Calculated properties

When the reaction O-H* + SiMe2(tBu)(NMe2) → O-SiMe2(tBu)* + HNMe2 (SiMe2(tBu)(NMe2) = (tert-butyl)(dimethylamino)dimethylsilane) on amorphous SiO$_2$ with 4.1 OH/nm² (1.45 nm² supercell, gas pressure 10 Pa) is calculated with transition-state theory on r2SCAN+rVV10 (remark: this method missed its lab check on sticking probabilities; a lower path may exist; one patch of a glass that a learned potential made; the slab has a lower form), the Arrhenius activation energy of the reaction from the adsorbed state (250 °C) is 0.83 eV, the log10 of the prefactor of the reaction from the adsorbed state in s⁻¹ (250 °C) is 12.0, the log10 of the rate constant of the reaction from the adsorbed state in s⁻¹ (250 °C) is 4.0, the log10 of the reverse rate constant in s⁻¹ (250 °C) is -2.0 and the log10 of the reaction probability per collision (250 °C) is -6.1.